Computed values

r2SCAN gives the P_Ge–Va_Ge complex in diamond-cubic Ge (#227) (at the measured lattice, charge -1, atom: Ge with 3 Ge at 2.50 to 2.51 Å, 2.0 Å from the defect) (remark: the ground state's spin is unsure) a ground-state Bader charge of Ge of 0.04 e and a Bader charge difference Δq of Ge (defective minus pristine crystal) of 0.04 e.